HSEsol+SOC gives the (010) surface of AgBi2FO3 (space group P21/m) (7.1 Å slab) (remark: doubtful: it includes the strain energy of another functional's geometry) a surface energy γ of 0.27 J m⁻². r²SCAN+SOC gives the (110) surface of RuTa3W2 (space group P4/mmm) (4.5 Å slab) (remark: doubtful: it includes the strain energy of another functional's geometry) a surface energy γ of 3.02 J m⁻². rev-vdW-DF2 gives the (100) surface of Ga2Ni5Sb (space group I4/mmm) (9.3 Å slab) (remark: doubtful: it includes the strain energy of another functional's geometry) a surface energy γ of 1.54 J m⁻². HSE06 gives the (010) surface of wurtzite-derived BeN2Si (11.5 Å slab) a surface energy γ of 2.60 J m⁻².